Calculated properties

Compound	Space group	System	Method	Near-Fermi-level density of states (DOS, window half-width ≈ 0.2 eV) [states/eV per atom]
tetragonal NbPd8(100)	I4/mmm, #139	4.1 Å film	r²SCAN	1.217